r2SCAN with semicore states predicts that an O atom (bonded to 1 In and 2 Ga at 1.87 to 2.20 Å) in amorphous InGaZnO$_{4}$ cooled from the melt at 270 K/ps (defect-free quenched configuration #2) (remark: such values missed their lab check; a learned potential made the glass) has a C_Q (e²qQ/h) of ¹⁷O of 5.51 MHz.